TASK predicts that a (0 1 0)-oriented surface of Y2PtSi [Amm2, no. 38] (thickness t = 7.9 Å) has a work function φ of 2.78 eV. PET-OMAD-S (machine-learned potential) gives the B_{C}^0 defect in LaB2C [R-3m, no. 166] (relative to the pure elements, supercell of 48 atoms) a formation energy of 0.71 eV.